Computed values

With DFT (r2SCAN), we obtain for C on O's site next to S on O's site in monoclinic HfO2 (P21/c) (remark: C_O–S_O(+4) may not be converged; a level of C_O–S_O may be missing) a binding energy for (C_O–S_O)⁺⁴ from C_O⁺⁴ + S_O⁰ (energy cost of separating the pair) of 1.28 eV.

Calculations on the (001) surface of ordered Mg0.25Hg0.75Se (No. 121) (half a plane of Hg termination above 2 Se) with r2SCAN+rVV10 yield a direction-averaged surface stress (tensile positive) of 0.2 N/m.

Calculations on a randomly substituted solid solution of ZnGe0.125Ti0.875O3 (No. 148) with DFT (r2SCAN) yield a formation energy per atom of -2.54 eV per atom.

Calculations on a Zn-on-Dy antisite (ZnDy) in Dy2S4Zn (No. 62) (4a site at x = 0, y = 0, z = 0, growth conditions giving the lowest defect formation energy) with r2SCAN with HSE06 band edges yield an energy of defect formation with the Fermi level at the gap centre of 0.91 eV.

With DFT (r2SCAN), we obtain for the (001) surface of SiV5 (No. 65) (V2Si termination above 3 V and, on the other side, 3 V termination above V2Si) an average surface energy of 2.38 J/m^2 and a mean direction-averaged surface stress (tensile positive) of 2.6 N/m.

With DFT (r2SCAN), we obtain for the (010) surface of ordered Ba1.5Ca0.5Sn (No. 72) (Ba termination above Sn) a surface energy σ of 0.44 J/m^2.

With DFT (r2SCAN), we obtain for the (010) surface of Na2CN2 (C2/m) (ending in Na2CN2 over Na2CN2) a depth of empty surface states below the conduction band minimum of 0.24 eV and a direction-averaged surface stress (tensile positive) of 0.7 N/m.

Calculations on Ba as a dilute alloying solute in BiPdSr (No. 62) with r2SCAN+rVV10 (remark: it replaces Sr; with a chemical potential of -1.81 eV for the replaced atom) yield a ΔH_sol (elemental solute reference) of -1.67 eV.

With r2SCAN with HSE06 band edges, we obtain for Mg vacancy in Mg2NF (I41/amd) a number of unpaired spins in charge state -1 of 1 and a number of unpaired spins in charge state -2 of 0.00.

With DFT (r2SCAN), we obtain for the (14-50) surface of Y3InO6 (R-3) (ending in O over YO) a surface energy σ of 1.58 J/m^2.

With DFT (r2SCAN), we obtain for the (010) surface of Al2FeMn (No. 47) (2 Al termination above MnFe) a workfunction of 3.62 eV.

Calculations on the (110) surface of CrSb2 (No. 58) (Sb termination above Sb and 2 Cr) with DFT (r2SCAN) yield a direction-averaged surface stress (tensile positive) of 1.4 N/m.

Calculations on a neutral Ta vacancy (VTa) in ordered LiTa0.5Nb0.5O3 (No. 146) (at the Ta-rich extreme) with DFT (r2SCAN) yield an energy of formation of 14.60 eV.

With DFT (r2SCAN), we obtain for the (110) surface of CdNaO4V (No. 63) (O termination above V, Na and 2 O) a surface energy σ of 0.94 J/m^2.

With r2SCAN+rVV10 with HSE06 band edges, we obtain for a Ti vacancy (VTi) in BaS4SrTi (No. 11) (at the allowed chemical potentials that minimize its formation energy) (remark: further charges may be stable) an energy of defect formation with the Fermi level at the gap centre of 1.68 eV.

With r2SCAN+rVV10, we obtain for GaInS3 (No. 36) an area-normalized exfoliation energy of 16.3 meV/Å², an E_exfol/atom of 38 meV per atom, a monolayer ionization energy of 7.12 eV and a monolayer electron affinity of 4.48 eV.

With r2SCAN+U, we obtain for the Mn–Nb exchange defect in F6MnNb (No. 225) (charge: 0) a defect formation energy E_form of a closely spaced antisite pair of 1.95 eV.

With hybrid DFT (HSE06), we obtain for interstitial Pt in β-Si3N4 (P63/m) (remark: further charges may be stable) a (+1/+2) defect level above the top of the valence band of 0.91 eV, a (+1/+2) defect level below the bottom of the conduction band of 4.86 eV, a (0/+1) defect level above the top of the valence band of 1.86 eV, a donor ionization energy (0/+1) of 3.91 eV, a (-2/0) defect level above the top of the valence band of 4.16 eV and a (-2/0) defect level below the bottom of the conduction band of 1.61 eV.

With DFT (r2SCAN), we obtain for the (001) surface of Bi4MgO8 (No. 2) (half a plane of Bi termination above Bi and O, from the bulk band edges) an IP of 4.64 eV.

Calculations on Mg at the Sc position (MgSc) in double perovskite Ba2O6ScTa (No. 225) with r2SCAN with HSE06 band edges yield a zero-phonon line for electron capture in charge state 0 of 4.10 eV, a Franck–Condon shift for electron capture at charge 0 of 1.13 eV, an average vibrational quantum for electron capture by a centre of charge 0 of 50 meV, a lower-bound Huang-Rhys factor for capture of an electron by the defect with charge 0 of 22.6, a configuration-coordinate crossing-point barrier for electron capture by the 0 charge state of 1.96 eV and a luminescence peak if a centre of charge 0 captures an electron radiatively of 2.97 eV.

With hybrid DFT (HSE06), we obtain for an Al vacancy (VAl) in ordered Sc0.125Al0.875N (No. 8) (on the 2a site, fractional coordinates 0.51, 0, 0.01) (remark: further charges may be stable) a (+2/+3) defect level above the top of the valence band of 1.27 eV, a (+2/+3) defect level below the bottom of the conduction band of 4.11 eV, a (0/+2) defect level above the top of the valence band of 1.36 eV, a (0/+2) defect level below the bottom of the conduction band of 4.02 eV, an acceptor ionization energy (-1/0) of 1.71 eV and a (-1/0) defect level below the bottom of the conduction band of 3.67 eV.

With hybrid DFT (HSE06), we obtain for W on In's site next to interstitial H in InGaZnO4 (P2/m) (an ordered alloy) a binding energy for (W_In–H_i)⁺³ from W_In⁺² + H_i⁺¹ (energy cost of separating the pair) of -0.36 eV and a binding energy for (W_In–H_i)⁺² from W_In⁺¹ + H_i⁺¹ (energy cost of separating the pair) of -0.19 eV.

With r2SCAN with HSE06 band edges, we obtain for F at the O position (FO) in O3SiSr (No. 2) (Wyckoff position 2i (0.13, 0.6, 0.06)) a (-1/+1) defect level above the top of the valence band of 5.03 eV and a (-1/+1) defect level below the bottom of the conduction band of 1.16 eV.

Calculations on a Ca-on-Al antisite (CaAl) in Al2Ca2O5 (No. 69) (on the 8g position, fractional coordinates 0.32, 0, 0) with r2SCAN with HSE06 band edges (remark: further charges may be stable) yield a free-to-bound emission linewidth at room temperature (electron capture in charge state 0) of 0.80 eV.